First-principles data

| crystal | space group | theory | formation energy [eV per atom] |
|---|---|---|---|
| YAuSb2 | P4/nmm | r²SCAN | -0.71 |